First-principles data

4H-silicon carbide (P63mc), Ru on the C site (RuC), Wyckoff 2a site with 4 Si neighbours, mean distance 1.89 Å, under the most favourable growth conditions, Δμ_Ru = -0.84 eV and Δμ_C = -0.11 eV relative to the elemental phases
functional: r2SCAN with HSE06 band edges
remark: not converged with the cell's size; not checked against measurements
formation energy with Fermi level at valence band top (charge +2): 4.33 eV
formation energy with Fermi level at valence band top (charge +1): 4.95 eV
formation energy with Fermi level at valence band top (charge 0): 5.91 eV
formation energy with Fermi level at valence band top (charge -1): 8.85 eV
formation energy with Fermi level at valence band top (charge -2): 11.89 eV
formation energy with Fermi level in mid gap: 5.91 eV